[vdW-DF-cx] MoSeS in P-3m1, Sb substituting for S (site 2 of 2), 1 in 12: theoretical energy of the lowest unoccupied state relative to the highest occupied state = 0.000 eV
[WC] Ga₅AlAsSb₅ in #8: theoretical energy of the lowest unoccupied state relative to the highest occupied state = 0.026 eV
[r²SCAN+rVV10] Hf2Zr2Si4Se3S in Cm, Ni substituting for Si, 1 in 16: theoretical energy of the lowest unoccupied state relative to the highest occupied state = 0.000 eV
[HSE06] S in #154, substitutional P impurity (P_S), substituted fraction x = 1/27: theoretical energy of the lowest unoccupied state relative to the highest occupied state = 2.025 eV, net spin magnetic moment per cell = 1 Bohr magnetons, max. atomic spin moment m_s = 0.288 Bohr magnetons
[PBEsol+D3(BJ)] CdZn₃O₄ in #156, N atom occupying an O lattice site (N_O) (site 1 of 4), with 25% nitrogen: theoretical energy of the lowest unoccupied state relative to the highest occupied state = 0.000 eV
[PBE+D3] Ba₂Ge in #62, Sr atom occupying a Ba lattice site (Sr_Ba) (4-fold site), with 12.5% strontium (remark: doubtful: the k-points may have missed a band edge, or a crossing of bands): theoretical energy of the lowest unoccupied state relative to the highest occupied state = 0.069 eV
[PBE] Zr2RuFeSe2 in R3m, As substituting for Se (next to 3 Fe, 1 Ru and 6 Zr), 25% As: theoretical energy of the lowest unoccupied state relative to the highest occupied state = 0.000 eV
[PBE] InAs in #44, Zn atom occupying an In lattice site (Zn_In), biaxial ε_∥ = +2.25% on (110), doping level 1/16: theoretical energy of the lowest unoccupied state relative to the highest occupied state = 0.000 eV
[HSE03] TlGaSSe in P-6m2, As substituting for S, 1 in 8 (remark: doubtful: the step to a band edge, which was taken from another method's bands, may not hold here): theoretical energy of the lowest unoccupied state relative to the highest occupied state = 0.000 eV
[PBE] In₂AlNP₂ in #156, neutral vacancy on the Al sublattice (V_Al), 24-atom host supercell: theoretical energy of the lowest unoccupied state relative to the highest occupied state = 0.000 eV
[r²SCAN+rVV10] GeSb₂Te₄ in #160, neutral vacancy on the Te sublattice (V_Te) (next to 3 Ge), 28-atom host supercell: theoretical energy of the lowest unoccupied state relative to the highest occupied state = 0.000 eV
[PBEsol] Ga₄P₃N in #38, neutral vacancy on the N sublattice (V_N), 32-atom host supercell: theoretical energy of the lowest unoccupied state relative to the highest occupied state = 0.000 eV
[WC] In₆PAs₅ in #156, Ga atom occupying an In lattice site (Ga_In) (site 2 of 6), substituted fraction x = 1/24: theoretical energy of the lowest unoccupied state relative to the highest occupied state = 0.000 eV
[HSE06@PBE] α-Ga₂O₃, N atom occupying an O lattice site (N_O), with 16.7% nitrogen: theoretical energy of the lowest unoccupied state relative to the highest occupied state = 1.846 eV, net spin magnetic moment per cell = 1 Bohr magnetons, max. atomic spin moment m_s = 0.279 Bohr magnetons
[mBJ] stishovite (SiO₂), N atom occupying an O lattice site (N_O), with 6.25% nitrogen: theoretical energy of the lowest unoccupied state relative to the highest occupied state = 3.748 eV
[r2SCAN] Sn2S3Te in R-3m, neutral H interstitial, 24-atom cell: theoretical energy of the lowest unoccupied state relative to the highest occupied state = 0.000 eV
[vdW-DF2] Ga5AlSb6 in P3m1, Sn substituting for Sb (site 6 of 6), 1 in 18: theoretical energy of the lowest unoccupied state relative to the highest occupied state = 0.000 eV
[PBE] In₆As₅Sb in #156, neutral Li interstitial defect (Liᵢ), 36-atom host supercell: theoretical energy of the lowest unoccupied state relative to the highest occupied state = 0.000 eV
[PBEsol] InGaN₂ in #160, Sn atom occupying an In lattice site (Sn_In), substituted fraction x = 1/7: theoretical energy of the lowest unoccupied state relative to the highest occupied state = 0.000 eV
[PBEsol] 4H-Ge in P63/mmc, Sb substituting for Ge (site 1 of 2), 1 in 32: theoretical energy of the lowest unoccupied state relative to the highest occupied state = 0.000 eV
[PBE+D3(BJ)] InGaSeTe in #187, Si atom occupying a Ga lattice site (Si_Ga), with 25% silicon: theoretical energy of the lowest unoccupied state relative to the highest occupied state = 0.000 eV
[LDA] Sb₄Se₃Te₃ in #2: theoretical energy of the lowest unoccupied state relative to the highest occupied state = 0.097 eV
[r²SCAN+rVV10] Hf₃TiSe₈ in #10: theoretical energy of the lowest unoccupied state relative to the highest occupied state = 0.091 eV
[PBE] AgCd2CCl in Pm, Ni substituting for Ag, 1 in 6: theoretical energy of the lowest unoccupied state relative to the highest occupied state = 0.000 eV